Calculated properties

Q: What does PBE give for a (100) slab of ReTa in Cmmm (6.3 Å thin film)?
A: The work function φ is 4.02 eV.